Calculated properties

Task: estimate the PBEsol on HSE06 geometries result for vanadium on the Ti site in anatase (TiO2) (charge +2, spin 1/2, about C1 symmetry, nucleus: Ti with 6 O at 1.84 to 2.07 Å, 2.07 Å from the atom with the most spin) (remark: not checked against measurements; a lower, rearranged state exists).
Answer: CQ(⁴⁷Ti) 19.2 MHz